DFT results

In single atom + V_Se(top) in free-standing 1T-HfSe₂ monolayer
functional: HSE06+rVV10 on r²SCAN+rVV10 geometries
remark: the same calculation in r2SCAN+rVV10 missed its lab check
binding energy at the global-minimum site with respect to the free atom, positive if bound: 2.36 eV
penetration transition-state energy vs. free atom: 0.64 eV
energy at the most stable site relative to an adatom on the pristine sheet: -0.17 eV
transition-state energy for passing through the sheet, relative to an adatom on the pristine sheet: 2.83 eV

Cu (copper) in No. 225, N_i–P_Cu defect pair, periodic simulation cell of 108 sites
functional: RPBE on rescaled r²SCAN geometries
remark: not checked against measurements
E_bind for the most energetically favourable geometry found (positive if bound): 0.513 eV